Within r2SCAN+rVV10, the reaction Si-C + HCl → Si-Cl + H-C of one molecule with one Si-C bond in amorphous silicon oxycarbide with 9% C and no H (modelled as Si42C10O64) (at one 1.88 Å bond picked for a low product, with the attacked Si bonded to 3 O and 1 C, and the leaving C to 4 Si at angles of 108°, 110° and 128° to the bond, in the product) (remark: the glass is a bond-switching model) is found to have a distance from the attacked Si to the leaving C of 3.76 Å, a distance from the attacked Si to the molecule's Cl of 2.01 Å, a distance from the molecule's Cl to the transferred H of 4.60 Å and a distance from the leaving C to the transferred H of 1.09 Å.